DFT results

crystal & space group & functional & energy relative to the composition-weighted average of Hf$_2$NbVN$_4$ and Zr$_2$NbVN$_4$ in their Cm forms [meV/atom] \\
\hline
Hf3ZrNb2V2N8 & P1 & MACE-MPA-0 (machine-learned potential) & -2.953 \\